- InGaZnO₄ [P2/m, No. 10], zinc–silicon complex (Zn_Ga–Si_Ga), ordered-cation model, N↑ − N↓ equivalent to 1 μB at q = +1 and 0 μB at q = 0: DD-r2SCAN + one-dimensional multiphonon theory with HSE06 coupling (remark: the carrier changes its orbital on the way; from an extrapolated curve; such values missed their lab check badly, and real capture can be far faster) direct multiphonon hole capture cross-section at 300 K, charge state 0 1.5e-14 cm²
- gas-phase reaction GeCl₃F + HF → GeCl₂F₂ + HCl: transition-state theory with Eckart tunneling on PBE0-D3(BJ)//ωB97X-D3(BJ) (remark: the same calculation in ωB97M-V missed its lab check on rates) log10(k∞/cm³ molecule⁻¹ s⁻¹) at 100 °C -26.7, log10(k∞/cm³ molecule⁻¹ s⁻¹) at 200 °C -23.8, log10(k∞/cm³ molecule⁻¹ s⁻¹) at 300 °C -22.0, log10(k∞/cm³ molecule⁻¹ s⁻¹) at 400 °C -20.7